optB86b-vdW gives rhombohedral AlGaPSe (#160) a formation energy of -0.61 eV atom⁻¹.
r2SCAN predicts that rhombohedral GeK₂Pd₃ (101̄1) (#166) has a γ_surf of 0.44 J m⁻².